First-principles data

1. SnCo4Sc5 (P4/mmm): r2SCAN E_f -0.36 eV per atom
2. Co2NbSn (Fm-3m): r2SCAN E_f -0.13 eV per atom
3. Fr6SnBr8 (R-3): r2SCAN+rVV10 E_f -1.73 eV per atom
4. InCo4Mg (F-43m): r2SCAN E_f 0.04 eV per atom
5. AcLaI4 (P2/m): r2SCAN+rVV10 E_f -1.56 eV per atom
6. PdSr3As4 (Immm): r2SCAN+rVV10 E_f -1.05 eV per atom
7. Al6CuRu5 (Immm): r2SCAN E_f -0.71 eV per atom
8. CeBaCs2Se4 (P2/m): r2SCAN+rVV10 E_f -1.88 eV per atom
9. SnIn2Ag (P-3m1): r2SCAN E_f 0.05 eV per atom
10. PaBaRb2Se4 (P2/m): r2SCAN+rVV10 E_f -1.81 eV per atom
11. Pt9RuCr2 (P4/mmm): r2SCAN E_f -0.20 eV per atom
12. AmK3F7 (Cm): r2SCAN E_f -3.31 eV per atom
13. C11H12ClF3N2O2RuS (P-1): r2SCAN+rVV10 E_f -0.36 eV per atom
14. In4Ag3MgSr2 (P-4m2): r2SCAN E_f -0.34 eV per atom
15. C14H14N2O2S2 (P-1): r2SCAN+rVV10 E_f -0.12 eV per atom
16. Zr3HfGe2C2 (P3m1): r2SCAN E_f -0.90 eV per atom
17. Ir3Y2Ge5 (Ibam): r2SCAN E_f -0.78 eV per atom
18. PaBiY2O8 (P2/m): r2SCAN E_f -3.04 eV per atom
19. Ir2TiZrLa (I-4m2): r2SCAN E_f -0.84 eV per atom
20. AlIrRuY2 (Imm2): r2SCAN E_f -0.77 eV per atom
21. BiPbCa4F (Cmcm): r2SCAN+rVV10 E_f -1.58 eV per atom
22. IrRuAcSi2 (I-4m2): r2SCAN E_f -0.99 eV per atom
23. ordered CaI0.5Br1.5 (P-3m1): r2SCAN+rVV10 E_f -2.18 eV per atom
24. InCuPd2Sc4 (R-3m): r2SCAN E_f -0.64 eV per atom
25. Sc2W2C3 (C2/m): r2SCAN E_f -0.51 eV per atom
26. Y6C2Se2S (C2/m): r2SCAN E_f -1.45 eV per atom
27. ScCu2In (P63/mmc): r2SCAN E_f -0.33 eV per atom
28. Ga2Sc3 (P4/mbm): r2SCAN E_f -0.60 eV per atom
29. PdNpI6 (C2/m): r2SCAN+rVV10 E_f -0.76 eV per atom
30. UAgK2Se4 (P2/m): r2SCAN+rVV10 E_f -1.18 eV per atom
31. FeP4O11 (P-1): r2SCAN+U E_f -2.27 eV per atom
32. MnTa4Se8 (P63/mmc): r2SCAN E_f -0.97 eV per atom